Computed values

1. Ga₄Pb₃MgO₁₀ (space group P1): AM05 calculated band gap 2.82 eV
2. GaAgPtPd (space group I4/mmm), +1% (001) biaxial strain: HSE06 calculated band gap 0.00 eV
3. Sb4GaNAs4 (space group I-4): HSE06 calculated band gap 0.00 eV
4. Cu3AsTe4 (space group I-42m), -1% uniaxial strain along [100]: PBEsol calculated band gap 0.00 eV
5. SnH₃Cl (space group Cmc2₁), at p = 4 GPa: PBEsol+D3(BJ)+SOC calculated band gap 3.78 eV
6. β-molybdenum digermanide, -3.6% strain along [100], no Poisson relaxation: HSE06 calculated band gap 0.00 eV; vs experiment: unstrained MoGe2 (phase not stated): band gap 0 eV (metallic, no gap)
7. CaLaIr2 (space group Fm-3m): HSE12s+SOC calculated band gap 0.00 eV
8. CdCu₂GeS₂Te₂ (space group Fmm2): TASK calculated band gap 0.62 eV
9. ordered BaSr₀.₅Ca₃.₅Mg (space group I4mm): HSE06 calculated band gap 0.00 eV
10. SnIn₅Ni₆ (space group R32): HSE03 calculated band gap 0.00 eV
11. wurtzite cadmium sulfide, at p = 3 GPa: WC calculated band gap 1.08 eV; vs experiment: CdS (P63mc) at ambient pressure: band gap 2.4 eV (bulk)
12. ordered Zn₀.₂₅Hg₀.₇₅S₀.₇₅Se₀.₂₅ (space group R3m): r2SCAN calculated band gap 0.00 eV
13. Na2ScO6I (space group R-3): HSE06 calculated band gap 4.42 eV
14. CuLaMgP₂ (space group P3m1): r2SCAN calculated band gap 0.72 eV
15. ordered SnS₀.₂₅Se₀.₅Te₀.₂₅ (space group P4/mmm): HSE06 calculated band gap 0.00 eV
16. GaBAsSb (space group Pmm2), at p = 3 GPa: OFR2 calculated band gap 0.00 eV
17. Nb3VZn2C2 (space group P3m1): TPSS calculated band gap 0.00 eV
18. BiLuO3 (space group R3c): r2SCAN calculated band gap 3.48 eV
19. CaY2Te3 (space group P-3m1): HSE06 calculated band gap 0.00 eV
20. Zn₂Mg₄GeO₈ (space group I4/mmm): r2SCAN+D3(BJ)-ATM calculated band gap 3.04 eV
21. Co2Si3 (space group P-3m1): HSE06 calculated band gap 0.00 eV
22. germanium tetrafluoride (GeF₄) (space group I4̄3m), at p = 4 GPa: HSE06+D3 calculated band gap 7.78 eV
23. RbTlTe (space group R3m): vdW-DF-C09 calculated band gap 1.37 eV
24. TaCs₂OBr₄Cl (space group I4mm): RS-DDH calculated band gap 4.55 eV